{"formula": "InAlAs (In content 87.5%)/InGaAs (In content 62.5%) heterojunction, strained to InP (001)", "xc": "HSE06 + spin-orbit coupling", "conduction band offset ΔEc (positive if lower in In0.875Al0.125As) [eV]": -0.076, "valence band offset ΔEv (positive if lower in In0.625Ga0.375As) [eV]": 0.012, "computed band gap of In0.875Al0.125As [eV]": 0.600, "computed band gap of In0.625Ga0.375As [eV]": 0.536}
{"formula": "CdSTe (Te content 37.5%)/ZnCdSe (Zn content 6.25%) heterojunction, strained to GaSb (001)", "xc": "HSE06 + spin-orbit coupling", "conduction band offset ΔEc (positive if lower in CdS0.625Te0.375) [eV]": -0.185, "valence band offset ΔEv (positive if lower in Zn0.0625Cd0.9375Se) [eV]": 0.290, "computed band gap of CdS0.625Te0.375 [eV]": 1.297, "computed band gap of Zn0.0625Cd0.9375Se [eV]": 1.402}
{"formula": "GaAs/In0.3125Ga0.6875As0.6875P0.3125 on GaAs(001)", "xc": "HSE06 + spin-orbit coupling", "conduction band offset ΔEc (positive if lower in GaAs) [eV]": -0.090, "valence band offset ΔEv (positive if lower in In0.3125Ga0.6875As0.6875P0.3125) [eV]": 0.030, "computed band gap of GaAs [eV]": 1.304, "computed band gap of In0.3125Ga0.6875As0.6875P0.3125 [eV]": 1.244}
{"formula": "InAlP (In content 56.25%)/In0.4375Ga0.5625As0.125P0.875 heterojunction, strained to GaAs (001)", "xc": "HSE06 + spin-orbit coupling", "conduction band offset ΔEc (positive if lower in In0.5625Al0.4375P) [eV]": -0.097, "valence band offset ΔEv (positive if lower in In0.4375Ga0.5625As0.125P0.875) [eV]": -0.294, "computed band gap of In0.5625Al0.4375P [eV]": 2.203, "computed band gap of In0.4375Ga0.5625As0.125P0.875 [eV]": 1.812}
{"formula": "SiSn (Sn content 6.25%)/SiGe (Ge content 25%) heterojunction, strained to Si (001)", "xc": "HSE06 + spin-orbit coupling", "conduction band offset ΔEc (positive if lower in Si0.9375Sn0.0625) [eV]": 0.099, "valence band offset ΔEv (positive if lower in Si0.75Ge0.25) [eV]": -0.009, "computed band gap of Si0.9375Sn0.0625 [eV]": 0.846, "computed band gap of Si0.75Ge0.25 [eV]": 0.935}
{"formula": "GaSb/InAlAs (In content 81.25%) heterojunction, strained to GaSb (110)", "xc": "HSE06 + spin-orbit coupling", "conduction band offset ΔEc (positive if lower in GaSb) [eV]": -0.775, "valence band offset ΔEv (positive if lower in In0.8125Al0.1875As) [eV]": 0.661, "computed band gap of GaSb [eV]": 0.593, "computed band gap of In0.8125Al0.1875As [eV]": 0.479}
{"formula": "β-Al0.5In0.5GaO3/β-(In0.25Ga0.75)2O3 heterojunction, strained to β-(In0.25Ga0.75)2O3 (001)", "xc": "a dielectric-dependent hybrid + spin-orbit coupling", "conduction band offset ΔEc (positive if lower in β-Al0.5In0.5GaO3) [eV]": -0.273, "computed band gap of β-Al0.5In0.5GaO3 [eV]": 4.549, "computed band gap of β-(In0.25Ga0.75)2O3 [eV]": 4.404}
{"formula": "GaAs0.3125P0.5625Sb0.125/ZnSe heterojunction, strained to Ge (110)", "xc": "HSE06 + spin-orbit coupling", "remark": "this method failed a lab check: barrier for electrons", "conduction band offset ΔEc (positive if lower in GaAs0.3125P0.5625Sb0.125) [eV]": -0.155}
{"formula": "PbTiO3/KTa0.5Nb0.5O3 heterojunction, strained to KTa0.5Nb0.5O3 (001)", "xc": "a dielectric-dependent hybrid + spin-orbit coupling", "remark": "this method failed a lab check: barrier for electrons", "conduction band offset ΔEc (positive if lower in PbTiO3) [eV]": -0.202}
{"formula": "Hg0.625Cd0.375Se0.3125Te0.6875/CdMgTe (Cd content 12.5%) heterojunction, strained to CdTe (001)", "xc": "HSE06 + spin-orbit coupling", "conduction band offset ΔEc (positive if lower in Hg0.625Cd0.375Se0.3125Te0.6875) [eV]": 1.813, "valence band offset ΔEv (positive if lower in Cd0.125Mg0.875Te) [eV]": 0.758, "computed band gap of Hg0.625Cd0.375Se0.3125Te0.6875 [eV]": 0.069, "computed band gap of Cd0.125Mg0.875Te [eV]": 2.640}
{"formula": "PbTiO3/K0.5Ag0.5NbO3 heterojunction, strained to SrTiO3 (001)", "xc": "a dielectric-dependent hybrid + spin-orbit coupling", "remark": "this method failed a lab check: barrier for electrons", "conduction band offset ΔEc (positive if lower in PbTiO3) [eV]": -0.487}
{"formula": "AlGaAs (Al content 81.25%)/InGaP (In content 31.25%) heterojunction, strained to Al0.1875Ga0.8125As (001)", "xc": "HSE06 + spin-orbit coupling", "conduction band offset ΔEc (positive if lower in Al0.8125Ga0.1875As) [eV]": 0.036, "valence band offset ΔEv (positive if lower in In0.3125Ga0.6875P) [eV]": -0.054, "computed band gap of Al0.8125Ga0.1875As [eV]": 1.972, "computed band gap of In0.3125Ga0.6875P [eV]": 1.953}
{"formula": "InAs0.5Sb0.5/In0.5625Al0.4375Sb on In0.5625Al0.4375Sb(001)", "xc": "HSE06 + spin-orbit coupling", "remark": "a layer has next to no gap", "conduction band offset ΔEc (positive if lower in InAs0.5Sb0.5) [eV]": 0.902, "valence band offset ΔEv (positive if lower in In0.5625Al0.4375Sb) [eV]": -0.014, "computed band gap of InAs0.5Sb0.5 [eV]": -0.005, "computed band gap of In0.5625Al0.4375Sb [eV]": 0.883}
{"formula": "YScO3/BiSc0.75In0.25O3 heterojunction, strained to AgNbO3 (001)", "xc": "a dielectric-dependent hybrid + spin-orbit coupling", "remark": "this method failed a lab check: barrier for electrons", "conduction band offset ΔEc (positive if lower in YScO3) [eV]": -2.196}
{"formula": "ZnTe/ZnCdSe (Zn content 6.25%) heterojunction, strained to ZnTe (001)", "xc": "HSE06 + spin-orbit coupling", "conduction band offset ΔEc (positive if lower in ZnTe) [eV]": -1.348, "valence band offset ΔEv (positive if lower in Zn0.0625Cd0.9375Se) [eV]": 0.776, "computed band gap of ZnTe [eV]": 1.989, "computed band gap of Zn0.0625Cd0.9375Se [eV]": 1.418}
{"formula": "MgSSe (Se content 62.5%)/ZnMgSe (Zn content 68.75%) heterojunction, strained to Hg0.375Mg0.625S (001)", "xc": "HSE06 + spin-orbit coupling", "conduction band offset ΔEc (positive if lower in MgS0.375Se0.625) [eV]": -0.390, "valence band offset ΔEv (positive if lower in Zn0.6875Mg0.3125Se) [eV]": -0.754, "computed band gap of MgS0.375Se0.625 [eV]": 3.726, "computed band gap of Zn0.6875Mg0.3125Se [eV]": 2.582}